First-principles data

Crystal & Symmetry & System & Functional & Remark & Result & lab value \\
\hline
hexagonal Y$_{3}$SiF$_{5}$ & P$\bar{6}$2m & neutral V$_\text{Y}$ defect, 27 atoms per supercell, pure elements as reference & DFT (r2SCAN) & doubtful: it includes the strain energy of another functional's geometry & formation energy 2.39 eV & - \\
cubic PdPt$_{3}$(1 1 1) slab & Pm$\bar{3}$m & film thickness 11.4 Å & DFT (PBE) & - & mean distance to the nearest neighbour 2.784 Å; distance between the film's outermost nuclei 9.284 Å; shortest distance between two atoms 2.778 Å & - \\
rhombohedral PbCdS$_{2}$(11$\bar{2}$0) slab & R$\bar{3}$m & film thickness 4.0 Å & PBE+D3 & - & electron affinity 3.03 eV & - \\
hexagonal Sc$_{2}$Al & P6$_{3}$/mmc & - & DFT (PBE) & - & lattice constant a 4.900 Å; lattice constant c 6.162 Å; density 3.030 g/cm³; mean distance to the nearest neighbour 2.913 Å; shortest distance between two atoms 2.829 Å & a = 4.888, c = 6.166 Å (Ni2In type, powder, X-ray diffraction) \\
trigonal Ti$_{2}$TaW$_{3}$ & P3m1 & - & DFT (PBEsol) & - & formation energy -0.06 eV per atom & - \\
trigonal AgGaO$_{2}$(11$\bar{2}$0) slab & P3m1 & film thickness 6.3 Å & DFT (PBEsol) & - & surface energy 0.20 J/m² & - \\
tetragonal Fe$_{3}$Co$_{2}$Al & P4/mmm & - & DFT (PBEsol) & - & volume 11.2 Å³ per atom & - \\
InGaBi2 & R-3m & (11-20) surface, 8.5 Å film & PW91 & - & work function 4.22 eV & - \\
Ca2Si & Fm-3m & (111) surface, 12.4 Å film & DFT (r2SCAN) & - & calculated smallest direct gap 0.983 eV & bulk Ca2Si (Pnma): band gap = 0.9 eV (298 K, from conductivity slope or optical absorption edge, not stated which) \\
monoclinic ordered NiGe$_{0.5}$Si$_{0.5}$ & P2$_{1}$/m & - & DFT (PBE) & - & formation energy -0.40 eV per atom & - \\
WMo₂ReS₈ & Imm2 & point defect N_S (site 4 of 4), 12.5% N & PBE+D3(BJ) & - & density of states within about 0.4 eV of the Fermi level 0.098 states/eV per atom & - \\
orthorhombic ordered Mg$_{0.5}$Zn$_{0.5}$O & Cmmm & - & DFT (PBE) & doubtful: it includes the strain energy of another functional's geometry & formation energy -1.90 eV per atom & - \\